## Cu in #225, randomly placed Re atoms on Cu sites, defect-to-lattice-site ratio 2.9:100, frozen ions, orientationally averaged
r2SCAN + Kubo-Greenwood on PBEsol geometries results
residual resistivity: 37.5 μΩ cm
residual resistivity per defect concentration: 13 μΩ cm per % of sites

## W in #229, randomly placed Cl atoms on W sites, defect-to-lattice-site ratio 12.0:100, frozen ions, orientationally averaged
r2SCAN + Kubo-Greenwood on PBEsol geometries results
remark: spin-orbit coupling, which is left out, would probably raise it; the lattice partly rebuilt itself on relaxing
residual resistivity: 127 μΩ cm
residual resistivity per defect concentration: 11 μΩ cm per % of sites

## TiAl in P4/mmm, randomly placed interstitial O atoms, 5.9 per 100 lattice sites, atoms at rest, averaged over directions
LDA + Kubo-Greenwood on PBEsol geometries results
remark: not checked against measurements
residual resistivity: 62.5 μΩ cm
residual resistivity per defect concentration: 11 μΩ cm per % of sites

## amorphous Ta45Si30C25, melt-quenched, atoms at rest
LDA + Kubo-Greenwood on PBEsol geometries results
remark: the same calculation in r2SCAN missed its lab check on glasses; some light atoms bonded to each other; a learned potential made the glass
residual resistivity: 185 μΩ cm